Calculations on CaF2 (110) [Fm-3m] grown on YScO3 (100) [Pnma] with r2SCAN+rVV10 yield a work of separation of 1.25 J m⁻², a shortest nearest-neighbor distance across the interface of 2.24 angstrom and an interface dipole (ID) of -1.47 eV.

Calculations on TlInS2 (0001) [P63/mmc] grown on SrZnF4 (112) [I41/a] with r2SCAN+rVV10 yield a work of separation of 0.203 J m⁻², a shortest nearest-neighbor distance across the interface of 2.86 angstrom and an interface dipole (ID) of 0.837 eV.

With r2SCAN+rVV10, we obtain for Ar (111) [Fm-3m] grown on Nb2O5 (001) [C2/c] a work of separation of 0.112 J m⁻², a shortest nearest-neighbor distance across the interface of 3.17 angstrom and an interface dipole (ID) of -0.0862 eV.

Calculations on Ni3S2 (10-11) [R32] on a SrTiN2 (001) [P4/nmm] substrate with r2SCAN+rVV10 with HSE06 band edges (remark: this method failed a lab check: a barrier's change between two metals on one substrate) yield an n-type Schottky barrier of 0.807 eV and a p-type Schottky barrier of 1.11 eV.

Calculations on Rh(001) on Li3PO4(110) (lithiophosphate structure) with r2SCAN+rVV10 (remark: this method failed a lab check: a work of adhesion's change between two substrates) yield a work of separation of 0.620 J m⁻², a work of adhesion W_ad (at most 2γ_metal) of 0.618 J m⁻² and a wetting angle θ of 143 deg.

Calculations on ZnSe (110) [F-43m] on Ba2CaWO6 (001) [I4/m] with r2SCAN+rVV10 with HSE06 band edges yield a valence band lineup (ZnSe measured from Ba2CaWO6) of 1.46 eV and a conduction band lineup (ZnSe measured from Ba2CaWO6) of -0.445 eV.

Calculations on Ti2AlN (0001) [P63/mmc] grown on YB12 (111) [Fm-3m] with r2SCAN+rVV10 yield a work of separation of 8.72 J m⁻², a shortest nearest-neighbor distance across the interface of 2.36 angstrom and a work function difference (Ti2AlN minus YB12) of -1.26 eV.

With DFT-r2SCAN, we obtain for Cr3Si on Si(111) a specific interfacial energy of 1.51 J m⁻².